When Au2AgZn4 (No. 166) is calculated with DFT-HSE06, the D(E) averaged from about 0.2 eV below to about 0.2 eV above EF is 0.225 states/eV per atom.

We ran DFT-HSE06 on the (001) surface plane of TiTa5W6 (No. 71) (film thickness 20.3 Å) and found that its D(E) averaged from about 0.2 eV below to about 0.2 eV above EF is 0.808 states/eV per atom.

When the (110) surface plane of VPtGa (No. 107) (film thickness 5.9 Å) is calculated with DFT-PBEsol, the D(E) averaged from about 0.2 eV below to about 0.2 eV above EF is 0.776 states/eV per atom.

We ran LDA (VWN) on Ba2AgSi (No. 160) and found that its D(E) averaged from about 0.2 eV below to about 0.2 eV above EF is 0.669 states/eV per atom and its average Fermi velocity is 2.544 10⁵ m/s.

When the (110) surface plane of Ti3AuAl2 (No. 123) (film thickness 6.0 Å) is calculated with vdW-DF3-opt1, the D(E) averaged from about 0.2 eV below to about 0.2 eV above EF is 1.213 states/eV per atom.

When the (10-11) surface plane of Ca2Y2Au3 (No. 166) (film thickness 8.5 Å) is calculated with DFT-r2SCAN, the D(E) averaged from about 0.2 eV below to about 0.2 eV above EF is 0.664 states/eV per atom.

When the (100) surface plane of CoNi4 (No. 12) (film thickness 7.1 Å) is calculated with DFT-PBEsol, the D(E) averaged from about 0.2 eV below to about 0.2 eV above EF is 1.419 states/eV per atom, the spin polarisation in the vicinity of the Fermi level is -77.47 % and the largest on-site spin moment is 1.772 μB.

We ran rev-vdW-DF2 on the (110) surface of Ca4AuZn (P4/mmm) (10.3 Å film) (remark: doubtful) and found that its D(E) averaged from about 0.2 eV below to about 0.2 eV above EF is 1.032 states/eV per atom.

When the (100) surface plane of NiBi4 (No. 125) (film thickness 13.0 Å) is calculated with DFT-PBEsol (remark: doubtful), the D(E) averaged from about 0.2 eV below to about 0.2 eV above EF is 0.556 states/eV per atom.

When the (010) surface plane of La2PtGa (No. 11) (film thickness 8.6 Å) is calculated with r2SCAN+SOC, the D(E) averaged from about 0.2 eV below to about 0.2 eV above EF is 0.985 states/eV per atom.

When the (100) surface of Ti3Au4 (I4/mmm) (6.7 Å film) is calculated with DFT-PBEsol, the D(E) averaged from about 0.2 eV below to about 0.2 eV above EF is 1.098 states/eV per atom, the spin polarisation in the vicinity of the Fermi level is 22.02 % and the largest on-site spin moment is 1.064 μB.

When a (010) thin film of MgIn3Sn2 (thickness ≈ 14 Å, indices referred to the ordered cell, Ga substituted for the outermost Sn) is calculated with TM (remark: doubtful), the D(E) averaged from about 0.2 eV below to about 0.2 eV above EF is 0.496 states/eV per atom.

We ran WC on the (010) surface of BaAg5Zn2 (Immm) (7.6 Å film) (remark: doubtful) and found that its D(E) averaged from about 0.2 eV below to about 0.2 eV above EF is 0.509 states/eV per atom.

We ran DFT (LDA) on the (001) surface of SrPd4Si2 (P42/mnm) (3.8 Å film) (remark: doubtful) and found that its D(E) averaged from about 0.2 eV below to about 0.2 eV above EF is 0.652 states/eV per atom.

We ran DFT (LDA) on the (001) surface plane of YNi2Zn4 (No. 136) (film thickness 6.0 Å) and found that its D(E) averaged from about 0.2 eV below to about 0.2 eV above EF is 0.459 states/eV per atom.

We ran vdW-DF3-opt1 on the (110) surface plane of ordered YTe0.5Se0.5 (No. 99) (film thickness 11.6 Å) and found that its D(E) averaged from about 0.2 eV below to about 0.2 eV above EF is 0.622 states/eV per atom.

We ran DFT (LDA) on the (010) surface plane of CaMn2Bi2 (No. 11) (film thickness 6.1 Å) (remark: not the ground state) and found that its D(E) averaged from about 0.2 eV below to about 0.2 eV above EF is 0.862 states/eV per atom, its spin polarisation in the vicinity of the Fermi level is -11.37 % and its largest on-site spin moment is 3.963 μB.

When CaY4Rh5 (No. 123) is calculated with MS-B86bl, the D(E) averaged from about 0.2 eV below to about 0.2 eV above EF is 0.422 states/eV per atom.

We ran r2SCAN+D3(BJ) on the (100) surface plane of MgSc2Au2 (No. 127) (film thickness 11.5 Å) (remark: doubtful: the cells may differ in a second way, such as a distortion that only some of them made, so their differences needn't come from the stated change) and found that its D(E) averaged from about 0.2 eV below to about 0.2 eV above EF is 0.703 states/eV per atom.

When Ta2MoCo (No. 123) is calculated with vdW-DF-C09, the D(E) averaged from about 0.2 eV below to about 0.2 eV above EF is 0.815 states/eV per atom and the average Fermi velocity is 3.373 10⁵ m/s.

We ran DFT-PBEsol on FeCr2S4 (No. 12) and found that its D(E) averaged from about 0.2 eV below to about 0.2 eV above EF is 0.656 states/eV per atom.

When the (100) surface plane of Ta8Rh (No. 139) (film thickness 9.7 Å) is calculated with DFT (LDA), the D(E) averaged from about 0.2 eV below to about 0.2 eV above EF is 1.059 states/eV per atom.

We ran DFT-r2SCAN on the (11-20) surface plane of LaIrZn (No. 187) (film thickness 4.3 Å) (remark: doubtful) and found that its D(E) averaged from about 0.2 eV below to about 0.2 eV above EF is 0.371 states/eV per atom.

We ran HISS on Ti6CuTe2 (No. 189) and found that its D(E) averaged from about 0.2 eV below to about 0.2 eV above EF is 0.298 states/eV per atom.